{"compound": "Ta monomer on Ir(111)", "method": "r²SCAN+rVV10", "shortest distance to an Ir atom at the most stable adsorption site [Å]": 2.39, "adatom height at the lowest-energy site, relative to the outermost atom of the clean surface [Å]": 1.82, "Bader partial charge at the energetically preferred site [e]": 1.23, "adatom spin moment magnitude (Hirshfeld) at the preferred adsorption site [μB]": 0.00, "E_hcp − E_fcc [eV]": -0.282}
{"compound": "a single Ru adatom on one layer of pseudomorphic Ir on Rh(111)", "method": "PBEsol", "remark": "functionals disagree on its spin; the added element's arrangement is assumed", "shortest distance to an Ir atom at the transition state of the lowest-barrier hop [Å]": 2.35, "adatom z coordinate at the saddle point of the easiest hop, with the clean surface's topmost atom at z = 0 [Å]": 1.88, "q_Bader(TS), lowest-barrier hop [e]": 0.27, "abs(ms) of the adatom from Hirshfeld partitioning, saddle point of the lowest-barrier hop [μB]": 1.54}
{"compound": "Cu monomer on a monolayer of Ir strained pseudomorphically to Ru(0001)", "method": "r²SCAN+rVV10", "remark": "the added element's arrangement is assumed", "shortest distance to an Ir atom at the transition state of the lowest-barrier hop [Å]": 2.43, "adatom z coordinate at the saddle point of the easiest hop, with the clean surface's topmost atom at z = 0 [Å]": 1.98, "q_Bader(TS), lowest-barrier hop [e]": 0.29, "abs(ms) of the adatom from Hirshfeld partitioning, saddle point of the lowest-barrier hop [μB]": 0.00}